Simulation summary

[RPBE] Mn diffusion along the Σ13 (510)[001] symmetric tilt grain boundary in fcc Cu (remark: the same calculation in r2SCAN missed its lab check): ΔE_sub of Mn relative to the most stable Mn state there = 0.00 eV, excess energy of the Mn_Cu–V_Cu defect complex over the most favorable Mn state there = 0.26 eV, Mn interstitial(cy) energy relative to the Mn ground-state configuration there = 0.34 eV